Computed values

According to r²SCAN, a freestanding 2.32 nm thick membrane with (110) surface orientation, made of ruthenium monoaluminide [#221] (11 atomic layers, 300 K, current along [1-10]) (remark: not checked against measurements; magnetic here, unlike the bulk, perhaps spuriously; functionals differ widely on its moments) has a width-normalized ballistic conductance of 27.4 G₀/nm, a G_ballistic/A of 0.916 ×10¹⁵ S/m², a ratio of ballistic conductance per cross-sectional area to that of the bulk of 0.673, a conductivity relative to bulk at the same constant relaxation time of 0.562 and a ratio of majority-spin to total ballistic conductance of 47 %.
According to PBEsol on rescaled r²SCAN geometries, a free-standing 0.76 nm thick (110) film of Cu [Fm-3m] (6 atomic layers, with 5.5 O atoms/nm² adsorbed in an ordered layer on the top face, 300 K, current along [001]) (remark: not checked against measurements) has a Sharvin conductance per unit width with E_F shifted by -0.2 eV of 5.04 G₀/nm, a Sharvin conductance per unit width with E_F shifted by -0.1 eV of 5.85 G₀/nm, a Sharvin conductance per unit width with E_F shifted by +0.1 eV of 5.81 G₀/nm and a Sharvin conductance per unit width with E_F shifted by +0.2 eV of 5.59 G₀/nm.
According to PBEsol on rescaled r²SCAN geometries, a free-standing 0.61 nm thick (111) film of CoSi2 [Fm-3m] (6 atomic layers, both faces Si-terminated and cut 0.77 Å above the next Co layer, 300 K, current along [10-1]) (remark: not checked against measurements) has a width-normalized ballistic conductance of 8.34 G₀/nm, a G_ballistic/A of 1.05 ×10¹⁵ S/m², a ratio of ballistic conductance per cross-sectional area to that of the bulk of 1.31 and a conductivity relative to bulk at the same constant relaxation time of 1.06.
At the PBEsol on rescaled r²SCAN geometries level, a free-standing 1.11 nm thick (0001) film of MoP [P-6m2] (7 atomic layers, both faces Mo-terminated, with 5.5 O atoms/nm² adsorbed in an ordered layer on the top face, 300 K, current along [1-100]) (remark: not checked against measurements) shows a width-normalized ballistic conductance of 8.30 G₀/nm, a G_ballistic/A of 0.581 ×10¹⁵ S/m², a ratio of ballistic conductance per cross-sectional area to that of the bulk of 0.938, a conductivity relative to bulk at the same constant relaxation time of 0.422 and a G_bal/G_bal,clean along the same crystal direction of 0.835.
According to PBEsol + non-self-consistent spin-orbit coupling on rescaled r²SCAN geometries, a freestanding 0.77 nm thick membrane with (100) surface orientation, made of iridium [#225] (4 atomic layers, 300 K, current along [011]) (remark: not checked against measurements) has a Sharvin conductance per unit width with E_F shifted by -0.2 eV of 15.5 G₀/nm, a Sharvin conductance per unit width with E_F shifted by -0.1 eV of 16.9 G₀/nm, a Sharvin conductance per unit width with E_F shifted by +0.1 eV of 17.7 G₀/nm and a Sharvin conductance per unit width with E_F shifted by +0.2 eV of 15.9 G₀/nm.
At the PBEsol + non-self-consistent spin-orbit coupling on rescaled r²SCAN geometries level, a freestanding 0.43 nm thick membrane with (100) surface orientation, made of AlMo3 [#223] (3 atomic layers, both faces Al/Mo-terminated, 300 K, current along the less conductive in-plane <100> axis) (remark: not checked against measurements; functionals differ widely on its moments) shows a Sharvin conductance per unit width with E_F shifted by -0.2 eV of 5.68 G₀/nm, a Sharvin conductance per unit width with E_F shifted by -0.1 eV of 4.58 G₀/nm, a Sharvin conductance per unit width with E_F shifted by +0.1 eV of 4.91 G₀/nm and a Sharvin conductance per unit width with E_F shifted by +0.2 eV of 4.01 G₀/nm.
According to PBEsol on rescaled r²SCAN geometries, a free-standing 0.63 nm thick (100) film of W [Im-3m] (4 atomic layers, 300 K, current along [011]) (remark: not checked against measurements; functionals differ widely on its moments) has a Sharvin conductance per unit width with E_F shifted by -0.2 eV of 9.36 G₀/nm, a Sharvin conductance per unit width with E_F shifted by -0.1 eV of 8.74 G₀/nm, a Sharvin conductance per unit width with E_F shifted by +0.1 eV of 7.65 G₀/nm and a Sharvin conductance per unit width with E_F shifted by +0.2 eV of 7.25 G₀/nm.
At the PBEsol on rescaled r²SCAN geometries level, a free-standing 0.44 nm thick (110) film of Ag [Fm-3m] (3 atomic layers, 300 K, current along [1-10]) (remark: not checked against measurements) shows a width-normalized ballistic conductance of 5.65 G₀/nm, a G_ballistic/A of 1.02 ×10¹⁵ S/m², a ratio of ballistic conductance per cross-sectional area to that of the bulk of 1.10 and a conductivity relative to bulk at the same constant relaxation time of 1.06.
According to RPBE on rescaled r²SCAN geometries, a freestanding 0.7 nm thick membrane with (10-10) surface orientation, made of elemental ruthenium [#194] (6 atomic layers, both faces Ru-terminated and cut 0.78 Å above the next layer, with 8.7 O atoms/nm² adsorbed in an ordered layer on the top face, 300 K, current along [0001]) (remark: not checked against measurements; functionals differ widely on its moments) has a Sharvin conductance per unit width with E_F shifted by -0.2 eV of 5.87 G₀/nm, a Sharvin conductance per unit width with E_F shifted by -0.1 eV of 6.06 G₀/nm, a Sharvin conductance per unit width with E_F shifted by +0.1 eV of 6.80 G₀/nm and a Sharvin conductance per unit width with E_F shifted by +0.2 eV of 6.61 G₀/nm.
According to r²SCAN, a freestanding 1.72 nm thick membrane with (100) surface orientation, made of tantalum monoarsenide [#109] (10 atomic layers, 300 K, current along [001]) (remark: not checked against measurements; very sensitive to the Fermi level) has a width-normalized ballistic conductance of 1.26 G₀/nm, a G_ballistic/A of 0.0568 ×10¹⁵ S/m², a ratio of ballistic conductance per cross-sectional area to that of the bulk of 3.07 and a conductivity relative to bulk at the same constant relaxation time of 1.23.
At the PBEsol on rescaled r²SCAN geometries level, a free-standing 0.62 nm thick (111) film of NiSi2 [Fm-3m] (6 atomic layers, both faces Si-terminated and cut 0.78 Å above the next Ni layer, with 8 H atoms/nm² adsorbed in an ordered layer on the top face, 300 K, current along [1-21]) (remark: not checked against measurements) shows a width-normalized ballistic conductance of 4.98 G₀/nm, a G_ballistic/A of 0.620 ×10¹⁵ S/m², a ratio of ballistic conductance per cross-sectional area to that of the bulk of 1.02, a conductivity relative to bulk at the same constant relaxation time of 0.793 and a ratio of majority-spin to total ballistic conductance of 41 %.
At the PBEsol + non-self-consistent spin-orbit coupling on rescaled r²SCAN geometries level, a freestanding 0.45 nm thick membrane with (110) surface orientation, made of moly disilicide [#139] (2 atomic layers, 300 K, current along [1-1-1]) (remark: not checked against measurements) shows a width-normalized ballistic conductance of 4.36 G₀/nm, a G_ballistic/A of 0.748 ×10¹⁵ S/m², a ratio of ballistic conductance per cross-sectional area to that of the bulk of 4.82 and a conductivity relative to bulk at the same constant relaxation time of 2.87.